DFT results

bare Cu(111) surface, surface Cu atom (bonded to 9 Cu, and to S of the adsorbate; 0.1 Å above the adsorbate-free surface's top heavy atom) beside intact adsorbed MeSH, surface coverage 1.14 nm⁻² by r2SCAN ΔSCF on r2SCAN+rVV10 geometries (remark: its lab check passed, but had no case like this) -> Cu 2p3/2 BE (vs. E<sub>F</sub>, one-point calibration to experiment) 932.80 eV, Cu 2p3/2 core-level shift with respect to the substrate line 0.00 eV, Cu 2p3/2 core-level shift excluding final-state screening, relative to the same line of the substrate 0.08 eV, final-state component of the Cu 2p3/2 CLS (referenced to the substrate line) -0.08 eV